Calculated properties

Task: estimate the ωB97M-V/SMD//B3LYP-D4 result for the aqueous reaction H10F2N4Si4 (SMILES F[Si]1(F)N[SiH2]N[SiH2]N[SiH2]N1) + H2O → SiF2(OH)(NHSiH2NHSiH2NHSiH2NH2) (undissociated molecules at 1 mol/L in pure water, no explicit solvent) (remark: checked against only a few measurements).
Answer: ΔG at 25 °C -18.0 kJ/mol and ΔE_elec of reaction -51.7 kJ/mol

Task: estimate the LC-ωPBE-D3(BJ)/SMD//B3LYP-D4 result for H₂O + Hf(OH)₃(NHHf(OH)₃) → Hf(OH)₃(NH₂) + Hf(OH)₄ (in water) (undissociated molecules at 1 mol/L in pure water, no explicit solvent) (remark: checked against only a few measurements).
Answer: ΔG at 25 °C -66.5 kJ/mol

Task: estimate the r2SCAN-D4/SMD//B3LYP-D4 result for the aqueous reaction H3PO4 + Sn(OH)3(OSnF(OH)2) → SnF(OH)2(OP(O)(OH)2) + Sn(OH)4 (undissociated molecules at 1 mol/L in pure water, no explicit solvent) (remark: checked against only a few measurements).
Answer: ΔG at 25 °C -4.2 kJ/mol

Q: What does LC-ωPBE-D3(BJ)/SMD//B3LYP-D4 give for the aqueous reaction SiF3(NHSiF3) + H3PO4 → SiF3(NH2) + SiF3(OP(O)(OH)2) (undissociated molecules at 1 mol/L in pure water, no explicit solvent) (remark: checked against only a few measurements)?
A: The ΔG at 25 °C is -27.1 kJ/mol.

Task: estimate the ωB97M-V/C-PCM//B3LYP-D4 result for H₂O + W(O)₂(OH)(NHW(O)₂(OH)) → W(O)₂(OH)(NH₂) + W(O)₂(OH)₂ (in water) (undissociated molecules at 1 mol/L in pure water, no explicit solvent) (remark: checked against only a few measurements).
Answer: ΔG at 25 °C -48.9 kJ/mol

Task: estimate the r2SCAN-D4/SMD//B3LYP-D4 result for the aqueous reaction HOCl + H16Si10 (SMILES [SiH2]1[SiH]2[SiH2][SiH]3[SiH2][SiH]1[SiH2][SiH]([SiH2]2)[SiH2]3) → HCl + H16OSi10 (SMILES O1[SiH2][SiH]2[SiH2][SiH]3[SiH2][SiH]1[SiH2][SiH]([SiH2]2)[SiH2]3) (undissociated molecules at 1 mol/L in pure water, no explicit solvent) (remark: checked against only a few measurements).
Answer: ΔG at 25 °C -371.3 kJ/mol

Q: What does DLPNO-CCSD(T)/CBS//B3LYP-D4 plus ωB97M-V/SMD solvation give for the aqueous reaction HCl + Si(OH)3(OGeF3) → Si(OH)4 + GeF3Cl (undissociated molecules at 1 mol/L in pure water, no explicit solvent) (remark: checked against only a few measurements)?
A: The ΔG at 25 °C is -17.4 kJ/mol.

Task: estimate the r2SCAN-D4/SMD//B3LYP-D4 result for the aqueous reaction SiF3(CH2Cl) + H2O → CH3Cl + SiF3(OH) (undissociated molecules at 1 mol/L in pure water, no explicit solvent) (remark: checked against only a few measurements).
Answer: ΔG at 25 °C -115.2 kJ/mol

Task: estimate the r2SCAN-D4/SMD//B3LYP-D4 result for the process HOCl + SiH₂(OH)(SiH₃) → HCl + SiH₂(OH)(OSiH₃) in the aqueous phase (undissociated molecules at 1 mol/L in pure water, no explicit solvent) (remark: checked against only a few measurements).
Answer: ΔG at 25 °C -443.8 kJ/mol

Task: estimate the PBE0-D3(BJ)/SMD//B3LYP-D4 result for the aqueous reaction H2O + Hf(OH)3(NH2) → NH3 + Hf(OH)4 (undissociated molecules at 1 mol/L in pure water, no explicit solvent) (remark: checked against only a few measurements).
Answer: ΔG at 25 °C -68.7 kJ/mol

Task: estimate the LC-ωPBE-D3(BJ)/SMD//B3LYP-D4 result for the aqueous reaction between Si(OH)₃(N(CH₃)(SiH₃)) and HF yielding SiH₃(NHCH₃) plus SiF(OH)₃ (undissociated molecules at 1 mol/L in pure water, no explicit solvent) (remark: checked against only a few measurements; the continuum hydrates HF too weakly).
Answer: ΔG at 25 °C -74.0 kJ/mol

Q: What does ωB97M-V/C-PCM//B3LYP-D4 give for the aqueous reaction H3PO4 + H8O7Si5 (SMILES O[Si]12O[SiH2]O[SiH](O[SiH2]O1)O[SiH2]O2) → H2O + H9O10PSi5 (SMILES O=P(O)(O)O[Si]12O[SiH2]O[SiH](O[SiH2]O1)O[SiH2]O2) (undissociated molecules at 1 mol/L in pure water, no explicit solvent) (remark: checked against only a few measurements)?
A: The ΔG at 25 °C is 17.2 kJ/mol.